When neutral interstitial germanium in PbGe2Br6 (R-3m) (36-atom host supercell, chemical potentials taken from the elemental phases) is calculated with rVV10, the formation energy is 1.95 eV.
When the (110) surface of Mg3TaPd4 (P4/mmm) (d_slab = 6.2 Å) is calculated with HSE12s, the workfunction is 4.04 eV.
When CaScCuS2Te (Cmcm) is calculated with N12, the theoretical ε(lowest unoccupied) − ε(highest occupied) is 0.087 eV.
When ordered V6Mo0.5W0.5 (P-1) is calculated with LDA (remark: doubtful: it includes the strain energy of another functional's geometry), the formation energy referenced to the C2/m phases of V6Mo and V6W is 0.028 meV atom⁻¹.
We ran optB88-vdW on an antimony-for-sulfur substitution (site 7 of 7) in Mo3VS7Te (Pm) (1 out of 14) and found that its density of states within about 0.4 eV of the Fermi energy is 0.362 states/eV per atom.
We ran BLYP on Nb2CrMn (P4/mmm) and found that its density of states within about 0.4 eV of the Fermi energy is 0.747 states/eV per atom.
When Ga4B2N4AsP (Cm) is calculated with LDA, the direction-averaged hole mass mh (harmonic mean) is 0.312 mₑ.
We ran r²SCAN+rVV10 on the (010) surface of ordered Hg0.25Zn0.75S0.25Te0.75 (Amm2) (d_slab = 12.7 Å) and found that its surface energy per unit area is 0.47 J m⁻².
We ran HSE06 on the (101) surface of Ba2RhPdGa (P4/nmm) (d_slab = 8.5 Å) and found that its theoretical electronic band gap is 0.00 eV.
We ran r²SCAN on the (100) surface of MgAuZn2 (I-4m2) (d_slab = 6.1 Å) and found that its surface energy per unit area is 1.01 J m⁻².
When a neutral titanium vacancy (next to 8 Al and 4 Ti) in Ti3Nb3Al10 (Cmmm) (32-atom supercell) is calculated with r²SCAN, the density of states within about 0.4 eV of the Fermi energy is 0.530 states/eV per atom.
We ran HSE06 on a germanium-for-indium substitution (next to 2 As and 2 P) in In3PAsSb (P-4m2) (1 out of 12) and found that its theoretical ε(lowest unoccupied) − ε(highest occupied) is 0.000 eV.
We ran r²SCAN on the (101) surface of VRh (P4/mmm) (d_slab = 8.7 Å) and found that its workfunction is 4.77 eV.
When the (001) surface of Rb2Te5 (C2/m) (d_slab = 5.1 Å) is calculated with r²SCAN, the surface energy per unit area is 0.17 J m⁻².
We ran vdW-DF-C09 on a bismuth-for-silicon substitution (next to 1 Ir, 7 Nb and 1 Si) in Nb2IrSi2 (C2/m) (1 out of 12) (remark: doubtful: it includes the strain energy of another functional's geometry) and found that its ΔE_sub is 3.14 eV.
When InBi4Se7 (P-3m1) is calculated with vdW-DF3-opt2, the density of states within about 0.4 eV of the Fermi energy is 0.238 states/eV per atom.
We ran rMS-RPBEl on a neutral magnesium vacancy (next to 10 Mg and 2 Sn) in Mg14YSn (P-6m2) (32-atom supercell) and found that its density of states within about 0.4 eV of the Fermi energy is 0.512 states/eV per atom.
When the (001) surface of Ni3Cu4 (C2/m) (15.6 Å film) is calculated with r²SCAN+rVV10 (remark: doubtful: it includes the strain energy of another functional's geometry), the surface energy per unit area is 2.41 J m⁻².
We ran HSEsol on SrSn2Se3 (P-3m1) and found that its theoretical lowest direct bandgap is 0.690 eV.
When a sheet of WMoSeTe3 (Pmn21) (1 layer) is calculated with rVV10, the effective mass of electrons is 0.49 mₑ.
We ran PBEsol on a hafnium-for-zirconium substitution in ZrAl3 (C2/m) (1 out of 8) and found that its density of states within about 0.4 eV of the Fermi energy is 0.263 states/eV per atom.
We ran rMS-RPBEl on BaRh2B2 (I4/mmm) (remark: doubtful: it includes the strain energy of another functional's geometry) and found that its E_form is -0.48 eV/atom.
When a lanthanum-for-tantalum substitution in TaMoN (P4/nmm) (25% La doping) is calculated with SCAN+rVV10, the density of states within about 0.4 eV of the Fermi energy is 0.314 states/eV per atom.
We ran MS-PBEl on a titanium-for-hafnium substitution in Be2Hf (P6/mmm) (1 out of 12) (remark: doubtful: it includes the strain energy of another functional's geometry) and found that its ΔE_sub is 0.16 eV.